Calculated properties

TaAgGa2 in P4/mmm / r2SCAN / elastic tensor component C13 109.5 GPa / elastic tensor component C33 215.0 GPa / elastic tensor component C44 54.05 GPa / polycrystalline Poisson's ratio ν (Hill average) 0.327 / polycrystalline longitudinal sound velocity 4.473 km/s / polycrystalline shear wave velocity 2.267 km/s
CdTiCl6 in R-3 / PBEsol / elastic tensor component C13 18.69 GPa / elastic tensor component C33 57.17 GPa / elastic tensor component C44 18.74 GPa / optical transition energy (median) 4.601 eV / polycrystalline Poisson's ratio ν (Hill average) 0.243 / polycrystalline longitudinal sound velocity 3.785 km/s
ScInS2 in R-3m / r2SCAN / elastic tensor component C13 28.98 GPa / elastic tensor component C33 104.7 GPa / elastic tensor component C44 23.36 GPa / polycrystalline Poisson's ratio ν (Hill average) 0.264 / polycrystalline longitudinal sound velocity 4.742 km/s / polycrystalline shear wave velocity 2.684 km/s
Ba2CaTe3 in P-3m1 / r2SCAN / elastic tensor component C13 24.17 GPa / elastic tensor component C33 53.72 GPa / elastic tensor component C44 26.62 GPa / polycrystalline Poisson's ratio ν (Hill average) 0.255 / polycrystalline longitudinal sound velocity 3.513 km/s / polycrystalline shear wave velocity 2.015 km/s